crystal & space group & system & functional & remark & result \\
\hline
CaMg2Ir & #63 & biaxially strained by +1% in the (001) plane & PET-OMAD-S (machine-learned potential) & - & E_strain 0.633 meV/atom; average of the two in-plane principal stresses (tension taken as positive) 0.688 GPa \\
Au2InGa2 & P63/mmc & +1% uniaxial strain along [0001] & rev-vdW-DF2 & - & V/N 20.8 Å³ per atom \\
FeCoNi6 & #123 & - & DFT (r2SCAN) & - & bulk elastic modulus 215 GPa \\
FeSeO & P21/c & at 10 GPa & DFT (r2SCAN) & - & V/N 11.3 Å³ per atom \\
ordered W0.25Mo0.75S0.25Se1.75 & #6 & - & r2SCAN+D3(BJ) & - & formation energy per atom -0.76 eV/atom \\
Cu2ZnGeS4 & #40 & +1.5% (100) biaxial strain, out-of-plane dimension fixed & DFT (r2SCAN) & - & average distance from each atom to its closest neighbor 2.274 Å; shortest S–neighbor distance in the first coordination shell 2.234 Å; longest S–X distance (X = first-shell neighbor) 2.527 Å \\
C14H24Ge2 & #12 & - & mTASK & doubtful & electron effective mass m* 3.91 m_e \\
RbCuSe & #194 & - & DFT (PBEsol) & - & calculated band gap 0.16 eV \\